HfO2 in the tetragonal P42/nmc structure with Ba replacing 3.12% of the cations, charge-balanced by vacancies on 1.56% of the O sites, stress-free, one quasi-random Hf31BaO63 cell
functional: DFT-r2SCAN
remark: not checked against measurements; the tetragonal cell is distorted, and is tetragonal only on average
shortest pseudocubic lattice parameter: 5.104 Å
pseudocubic lattice parameter bpc, with apc ≤ bpc ≤ cpc: 5.117 Å
largest pseudocubic lattice parameter: 5.143 Å

monoclinic (P21/c) Hf0.5Zr0.5O2 with Si on 6.25% of the cation sites, stress-free, one quasi-random Hf15Zr15Si2O64 cell
functional: DFT-PBEsol
remark: not checked against measurements
shortest pseudocubic lattice parameter: 5.117 Å
pseudocubic lattice parameter bpc, with apc ≤ bpc ≤ cpc: 5.121 Å
largest pseudocubic lattice parameter: 5.330 Å